Simulation summary

formula	system	method	VBM depth below vacuum [eV]
3C-silicon carbide (110) surface	7.7 Å thick hydrogen-passivated film	LDA	5.09